Within TASK, interstitial O near the interface of monoclinic HfO2(001) on amorphous SiO2 (2.2 Å into the monoclinic HfO2 from interface 1, bonded to 2 Hf + 1 O at charge +2, bonded to 2 Hf + 1 Si at charge -2) (remark: one site in one model; the defect moves or rebonds away from this site; its depth differs with its charge; the same calculation in HSE06 missed its lab check) is found to have a transition level above valence band of monoclinic HfO2 (+1/0) of 1.55 eV.